| compound | space group | method | remark | formation energy referenced to the P21/m phases of Ba₂SiS₄ and Ba₂SnS₄ [meV/atom] |
|---|---|---|---|---|
| Ba4SnSiS8 | Pm | HSE12+SOC | doubtful: it includes the strain energy of another functional's geometry | 8.530 |